{"compound": "OsTeSe", "space_group": "P2/m", "method": "DFT-PBEsol", "calculated bandgap energy [eV]": 0.00}
{"compound": "LuScNi2Ga4", "space_group": "Amm2, orthorhombic", "method": "HSE12", "calculated bandgap energy [eV]": 0.00}
{"compound": "MnFeSn", "space_group": "Pnma, orthorhombic", "system": "(001) in-plane biaxial strain of -3.6%, no out-of-plane cell relaxation", "method": "DFT-HSE06", "calculated bandgap energy [eV]": 0.00}
{"compound": "Mg3YTe4", "space_group": "Cmmm, orthorhombic", "method": "rMS-RPBEl", "calculated bandgap energy [eV]": 0.00}
{"compound": "HgBiP", "space_group": "R3m, rhombohedral", "method": "DFT-HSE06", "calculated bandgap energy [eV]": 0.00}
{"compound": "Cu2GeTe3", "space_group": "Cm", "method": "HSE12", "calculated bandgap energy [eV]": 0.00}
{"compound": "Ag6AsPS8", "space_group": "Pm, monoclinic", "method": "evGW@r2SCAN", "calculated bandgap energy [eV]": 2.08}
{"compound": "Cd3Hg2Te5", "space_group": "Imm2", "method": "DFT-HSE06", "calculated bandgap energy [eV]": 0.79}
{"compound": "SnPt2Se6", "space_group": "C2/m", "system": "-0.5% uniaxial strain along [010]", "method": "HSE06+D3(BJ)", "calculated bandgap energy [eV]": 0.99}
{"compound": "Mn2V3GaS8", "space_group": "R-3m, rhombohedral", "method": "HISS", "remark": "not the ground state; doubtful", "calculated bandgap energy [eV]": 1.75}
{"compound": "Ti5Al3", "space_group": "I4/mcm, tetragonal", "system": "lattice parameters set to Zr5Al3 values", "method": "PBEsol+DMFT", "calculated bandgap energy [eV]": 0.00}
{"compound": "osmium(VIII) oxide", "space_group": "C2/c, monoclinic", "system": "under an applied pressure of 1.5 GPa", "method": "GW (G0W0 from r2SCAN)", "calculated bandgap energy [eV]": 6.32}